Simulation summary

* Au₂AgPt [P2/m, #10]: GGA-PBE volume 17.2 Å³ per atom
* MnCrLa₂S₆ [Fm-3m, #225], on the lattice of La2TiMnS6: DFT-LDA magnetic moment 0.69 μB per atom
* ScLuTa2O8 [P2], -1.5% uniaxial strain along [001]: GGA-PBE energy relative to the unstrained cell 1.835 meV/atom, uniaxial stress, positive in tension -2.973 GPa
* FeNi [Pm-3m, #221]: GGA-PBEsol formation energy 0.11 eV per atom
* In2Al2NAs3 [Pm], -2.4% uniaxial strain along [100]: DFT-LDA density of states within about 0.2 eV of the Fermi level 0.082 states/eV per atom, energy relative to the unstrained cell 2.136 meV/atom, uniaxial stress, positive in tension -1.293 GPa
* niobium(V) oxide (Nb₂O₅) [Cmmm, #65], -2.4% uniaxial strain along [100]: revPBE (remark: doubtful: it includes the strain energy of another functional's geometry) energy relative to the unstrained cell 10.56 meV/atom
* ReTiS₃Se [P3m1, #156]: GGA-PBE (remark: doubtful: it includes the strain energy of another functional's geometry) formation energy -0.70 eV per atom
* VAsCl, sheet, on the lattice of VAsBr: DFT-LDA magnetic moment 0.33 μB per atom
* AgZr₂ [I4/mmm, #139], at 4.5 GPa: LAK density of states within about 0.2 eV of the Fermi level 0.554 states/eV per atom, mean Fermi velocity 4.543 10⁵ m/s
* CuMnVTi [P4mm, #99]: GGA-PBEsol density of states within about 0.2 eV of the Fermi level 1.063 states/eV per atom, mean Fermi velocity 2.216 10⁵ m/s
* rock-salt barium sulphide [Fm-3m, #225], +1.5% biaxial strain in the (001) plane, other dimensions held: GGA-PBEsol (remark: doubtful) electron effective mass 0.42 electron masses
* TiZr₂HfSe₈ [P-4m2, #115]: GGA-PBE (remark: without LO-TO splitting) highest zone-center phonon 230 cm⁻¹
* AlVB₄ [Pmmm, #47]: WC density of states within about 0.2 eV of the Fermi level 0.322 states/eV per atom
* PbZrSr₂O₆ [Fm-3m, #225]: r²SCAN formation energy -2.74 eV per atom
* WP2 [Cmc21], -2.4% uniaxial strain along [100]: GGA-PBE density of states within about 0.2 eV of the Fermi level 0.164 states/eV per atom
* GaScN₂ [P3m1, #156]: GGA-PBEsol mean electronic relative permittivity 6.695
* SnAuLi₂ [F-43m, #216]: r2SCAN+D3(BJ) density of states within about 0.2 eV of the Fermi level 0.240 states/eV per atom, mean Fermi velocity 10.94 10⁵ m/s
* cotunnite-type SrH2 [Pnma], -3.6% biaxial strain in the (001) plane, other dimensions held: TPSS electron effective mass 0.58 electron masses
* NbTaNa₂Se₆ [R3, #146]: r²SCAN calculated band gap 0.88 eV
* TiFe₂PbO₆ [R3, #146]: GGA-PBE (remark: doubtful) hole mass (harmonic mean over directions) 2.082 m_e
* W2MoO9 [Cmmm], +3% biaxial strain in the (010) plane, other dimensions held: PET-OMat-S (machine-learned potential) energy relative to the unstrained cell 37.57 meV/atom, mean in-plane stress, positive in tension 12.05 GPa
* Ru₂LaNaO₆ [P4/mmm, #123]: optB88-vdW magnetic moment 0.08 μB per atom
* GaInSe₂ [P3m1, #156], +1.5% uniaxial strain along [11-20]: r2SCAN+rVV10 calculated smallest direct gap 0.613 eV
* Ge₅Si₃ [Cm, #8]: GGA-PBEsol (remark: doubtful) electron effective mass 0.13 electron masses